At the r2SCAN level, Tm2BeB3C2 (Pmc2_1) shows an atomic volume of 10.7 Å³ per atom.
According to r2SCAN, VMo7 (P4/mmm) has a calculated bandgap energy of 0.00 eV.